Calculated properties

r²SCAN gives BiTeF (#186) (under biaxial strain of -1% in the (0001) plane) an elastic strain energy of 1.496 meV atom⁻¹ and a mean biaxial stress (tension positive) of -0.869 GPa.
PBEsol gives Pb₅CdS₅Se (#156) (+2% strain applied along the [0001] axis) an elastic strain energy of 1.710 meV atom⁻¹ and a uniaxial stress (tension positive) of 1.111 GPa.
PBEsol gives InAl₂GaBAs₅ (#8) (under biaxial strain of +2% in the (001) plane) an elastic strain energy of 6.524 meV atom⁻¹ and a mean biaxial stress (tension positive) of 2.363 GPa.
PET-OMat-S (machine-learned potential) gives TiAl3-type Pd₃In ([110] axis strained by +2.25%, remaining dimensions unchanged) an elastic strain energy of 4.481 meV atom⁻¹ and a uniaxial stress (tension positive) of 3.752 GPa.